DFT results

At the DFT (PBE) level, Hf3TiN2 (space group Cc) shows an atomic volume of 14.7 A^3/atom.